polar orthorhombic (Pca21) Hf₀.₅Zr₀.₅O₂ with La on 12.5% of the cation sites and compensating vacancies on 3.12% of the O sites, fully relaxed, single Hf₁₄Zr₁₄La₄O₆₂ SQS
functional: DFT (LDA)
remark: not checked against measurements
mean high-frequency relative permittivity: 5.23

Hf₀.₅Zr₀.₅O₂ (polar orthorhombic, No. 29) doped with Y and W on 12.5% and 6.25% of the cation sites respectively, fully relaxed, single Hf₁₃Zr₁₃Y₄W₂O₆₄ SQS
functional: hybrid DFT (HSE06)
remark: not checked against measurements
mean high-frequency relative permittivity: 4.53

P21/c HfO₂ with 6.25% of the cations replaced by Gd and 6.25% by Ta, fully relaxed, single Hf₂₈Gd₂Ta₂O₆₄ SQS
functional: r2SCAN+rVV10
remark: not checked against measurements
mean high-frequency relative permittivity: 4.63

tetragonal polymorph of Hf₀.₅Zr₀.₅O₂ (P42/nmc) with silicon replacing 6.25% of the host cations, -3% biaxial strain relative to the polar phase's (111) plane, lowest-energy orientation for this phase, one Hf₁₅Zr₁₅Si₂O₆₄ SQS cell
functional: DFT (LDA)
remark: not checked against measurements; the tetragonal cell is distorted, and is tetragonal only on average
mean high-frequency relative permittivity: 5.16

In-doped m-ZrO₂ (P21/c), 6.25 cat% In, with 1.56% compensating O vacancies, fully relaxed, single Zr₃₀In₂O₆₃ SQS
functional: DFT-PBEsol
remark: not checked against measurements
mean high-frequency relative permittivity: 5.25

Ca-doped tetragonal (P42/nmc) HfO₂ with Ca on 3.12% of cation sites and compensating vacancies on 1.56% of O sites, 0% biaxial strain relative to the polar phase's (001) plane, lowest-energy orientation for this phase, one Hf₃₁CaO₆₃ SQS cell
functional: DFT (r2SCAN)
remark: not checked against measurements; the tetragonal cell is distorted, and is tetragonal only on average; the atoms moved further after the cell was relaxed, which leaves some stress
mean high-frequency relative permittivity: 4.64

La-doped m-HfO₂ (P21/c), 12.5 cat% La, with 3.12% compensating O vacancies, fully relaxed, single Hf₂₈La₄O₆₂ SQS
functional: r2SCAN+rVV10
remark: not checked against measurements
mean high-frequency relative permittivity: 4.52

polar orthorhombic (Pca21) ZrO2 with Ce on 12.5% of the cation sites, with the dopants filling adjacent cation planes in turn, normal to the polar phase's c axis, stress-free, Zr28Ce4O64 cell
functional: r2SCAN+rVV10
remark: not checked against measurements
mean high-frequency relative permittivity: 5.30

monoclinic (P21/c) Hf0.5Zr0.5O2 with Mg on 6.25% of the cation sites and compensating vacancies on 3.12% of the O sites, stress-free, one quasi-random Hf15Zr15Mg2O62 cell
functional: DFT (LDA)
remark: not checked against measurements
mean high-frequency relative permittivity: 4.97

Cd-doped m-HfO₂ (P21/c), 9.38 cat% Cd, with 4.69% compensating O vacancies, fully relaxed, single Hf₂₉Cd₃O₆₁ SQS
functional: DFT-PBEsol
remark: not checked against measurements
mean high-frequency relative permittivity: 4.89

polar orthorhombic (Pca21) ZrO2 with Lu on 3.12% of the cation sites and Nb on 3.12% of the cation sites, stress-free, one quasi-random Zr30LuNbO64 cell
functional: hybrid DFT (HSE06)
remark: not checked against measurements
mean high-frequency relative permittivity: 4.70

cation–anion codoped Pca2₁ Hf₀.₅Zr₀.₅O₂ (Y on 6.25% of cation sites, F on 3.12% of anion sites), fully relaxed, single Hf₁₅Zr₁₅Y₂O₆₂F₂ SQS
functional: DFT (r2SCAN)
remark: not checked against measurements
mean high-frequency relative permittivity: 4.76

Ba-doped tetragonal (P42/nmc) Hf₀.₅Zr₀.₅O₂ with Ba on 9.38% of cation sites and compensating vacancies on 4.69% of O sites, fully relaxed, single Zr₁₅Hf₁₄Ba₃O₆₁ SQS
functional: DFT (LDA)
remark: not checked against measurements; the tetragonal cell is distorted, and is tetragonal only on average
mean high-frequency relative permittivity: 5.26

Ga-doped tetragonal (P42/nmc) ZrO₂ with Ga on 6.25% of cation sites and compensating vacancies on 1.56% of O sites, -2% biaxial strain relative to the polar phase's (111) plane, lowest-energy orientation for this phase, one Zr₃₀Ga₂O₆₃ SQS cell
functional: r2SCAN+rVV10
remark: not checked against measurements
mean high-frequency relative permittivity: 4.99

Mg-doped tetragonal (P42/nmc) HfO₂ with Mg on 9.38% of cation sites and compensating vacancies on 4.69% of O sites, fully relaxed, single Hf₂₉Mg₃O₆₁ SQS
functional: DFT (r2SCAN)
remark: not checked against measurements; the tetragonal cell is distorted, and is tetragonal only on average; nearer to cubic than to tetragonal
mean high-frequency relative permittivity: 4.54

tetragonal polymorph of Hf₀.₅Zr₀.₅O₂ (P42/nmc) with titanium replacing 6.25% of the host cations, 0% biaxial strain relative to the polar phase's (001) plane, lowest-energy orientation for this phase, one Hf₁₅Zr₁₅Ti₂O₆₄ SQS cell
functional: DFT-PBEsol
remark: not checked against measurements; the tetragonal cell is distorted, and is tetragonal only on average
mean high-frequency relative permittivity: 5.42